DFT results

HfPtS2Se2 (space group P3m1), Te_Se defect (next to 3 Pt), substitution level 1/8; LDA (remark: doubtful: it includes the strain energy of another functional's geometry); substitutional energy: 0.39 eV